Computed values

aluminum(III) oxide, recoil event initiated on the aluminum sublattice, corundum structure, bonded to 6 O, 190-atom cell at 0 K, kicked about 3° off [10-10], 37° from pointing at a bonded neighbour, on a line that passes 0.6 Å from the Al atom 2.7 Å ahead, one trajectory after a recoil of 88.7 eV
functional: DFT (r2SCAN)
remark: not checked against measurements
stored energy of the relaxed damage: 7.78 eV

SiGe (F-43m), recoiling Si atom, bonded to 4 Ge, 144-atom cell at 0 K, kicked along [-1 1 0.2], 43° from pointing at a bonded neighbour, on a line that passes 0.5 Å from the Si atom 3.9 Å ahead, one trajectory after a recoil of 11.9 eV
functional: HSE06 on r2SCAN geometries
remark: not checked against measurements
stored energy of the relaxed damage: 7.22 eV